When an orthorhombic (Pca2_1) Hf0.5Zr0.5O2(001) ferroelectric capacitor with N-terminated TiN(111) electrodes at zero bias (8 cation planes thick, ordered alloy, rock-salt TiN strained to fit the film, abrupt single-domain model, polarization counted from cubic fluorite, with 1/2 O added and 1/2 H added for each outermost cation at its top interface, polarized toward the top interface) is calculated with PBEsol on r²SCAN+rVV10 geometries (remark: the same calculation in HSE06 missed its lab check; an electrode reconstructed), the φ_Bn at the interface where P points from the electrode into the film is 1.87 eV, the conduction-band offset from the electrode Fermi level (P toward the interface) is 2.11 eV, the hole SBH at the interface on the tail side of the polarization vector is 2.17 eV and the p-type Schottky barrier with polarisation pointing towards the interface is 1.93 eV.